Computed values

When Zr2Se3S [Cm] is calculated with LDA, the volume is 23.1 Å^3/atom.
We ran rev-vdW-DF2 on neutral antisite antimony on the bismuth sublattice (site 2 of 2) in GeBi2Sb2Te7 [P3m1] (36-atom cell, from the pure elements) and found that its E_f is 0.23 eV.